Computed values

Compound	Space group	Case	Theory	Remark	Root mean square deviation (RMSD) of atomic positions from the lattice sites [angstrom]	Maximum principal strain relative to the perfect crystal at equal volume, in any cell, ±2 percentage points [%]
Ta	Im3̄m, cubic	randomly distributed substitutional Ni on Ta sites, concentration of 12.0 per 100 host sites	GGA-PBEsol	-	0.09	0.7
Cr₃Si	Pm3̄n, cubic	randomly distributed Cr vacancies, starting from ferromagnetic order, with defects on 8% of chromium positions, or 6.2 out of 100 sites in the crystal	GGA-PBEsol	from only one cell	0.06	0.7
Nb₃Al	Pm3̄n, cubic	randomly distributed substitutional Nb on Al sites, defect-to-lattice-site ratio 6.2:100, corresponding to 25% of the aluminum positions	GGA-PBEsol	-	0.04	0.1
Al	Fm3̄m, cubic	randomly distributed substitutional Ni on Al sites, concentration of 2.9 per 100 host sites	GGA-PBEsol	-	0.07	0.8
NiSi	Pnma, orthorhombic	randomly distributed substitutional Cl on Si sites, defect-to-lattice-site ratio 6.2:100, corresponding to 12% of the silicon positions	GGA-PBEsol	-	0.15	1.5
NiAl	Pm3̄m, cubic	randomly distributed substitutional F on Ni sites, defect-to-lattice-site ratio 11.8:100, corresponding to 24% of the nickel positions	GGA-PBEsol	the lattice partly rebuilt itself on relaxing	0.51	0.5